Simulation summary

Within r²SCAN, Mg-Hf codoped zincblende Al0.67Sc0.33N with 8.33% and 8.33% of the cations replaced, respectively (0 GPa, Al24Sc16Hf4Mg4N48 quasirandom supercell, single configuration) (remark: not checked against measurements) is found to have a lattice constant a of 4.614 Å.
perovskite-structured SrTiO3 ((111) film at +3% biaxial strain, space group Cc, pseudocubic axes a ≤ b ≤ c) was studied in GGA-PBEsol (remark: not checked against measurements), where its lattice constant a equals 3.950 Å, its lattice constant b equals 3.955 Å, its lattice constant c equals 3.955 Å, its volume per formula unit equals 61.71 Å³, its mean bond angle at the anions that join octahedra equals 168.8 degrees and its largest deviation of a cell angle from 90° equals 1.7 degrees.
zinc and tantalum co-doped AlN, rocksalt phase, at 25% and 12.5% of the cation sites, respectively (0 GPa, Al30Zn12Ta6N48 quasirandom supercell, single configuration) was studied in r²SCAN (remark: not checked against measurements), where its lattice constant a equals 4.183 Å.
the polar Pca2₁ phase of ZrO2 with 6.25 cat.% La and 3.12 cat.% Mo (0 GPa, Zr29La2MoO64 quasirandom supercell, single configuration) was studied in GGA-PBEsol (remark: not checked against measurements), where its lattice constant a equals 5.287 Å, its lattice constant b equals 5.091 Å and its lattice constant c equals 5.108 Å.